Simulation summary

With r²SCAN, we obtain for neutral V_{Ta} in rhombohedral C₃Nb₃Ta in R3m (+1.5% biaxial strain in the (0001) plane of the ordered structure, 28-atom supercell) a density of electronic states g(E) within roughly 0.4 eV on either side of the Fermi level of 0.488 states/eV per atom.

With r²SCAN+rVV10, we obtain for the (11-20) surface of GaAl2N3 in P-3m1 (8.7 Å film) a valence band maximum below the vacuum level of 4.9 eV.

Calculations on orthorhombic Au₃Bi (100) in Pmmn (6.8 Å thin film) with GGA-PBEsol yield an average nearest-neighbour interatomic distance of 2.790 Å, a slab thickness between the outermost nuclei of 5.159 Å and a shortest interatomic distance of 2.701 Å.

With r²SCAN+rVV10, we obtain for tetragonal NiRuSi₂Zr (100) in I4̄m2 (7.7 Å thin film) a vacuum work function of 4.6 eV.

Calculations on tetragonal Al₄Co₂NiPt in P4/mmm with PET-OMat-S (machine-learned potential) (remark: without LO-TO splitting) yield a highest-frequency Γ mode without LO–TO splitting of 356 1/cm.

Calculations on the (110) surface of CdSnS2 in P4/mmm (11.1 Å film) with GGA-PBE yield a density of electronic states g(E) within roughly 0.2 eV on either side of the Fermi level of 0.153 states/eV per atom.

With PBE+D3(BJ), we obtain for a sheet of monoclinic As₂Se₃ in P2₁/c (number of layers: 1) an E_form of 0.0 eV per atom.

Calculations on monoclinic Al₄OsRu (100) in C2/m (8.4 Å thin film) with HSE06 (remark: doubtful: the k-mesh, or the interpolation on it, may be too coarse) yield a vacuum work function of 3.0 eV.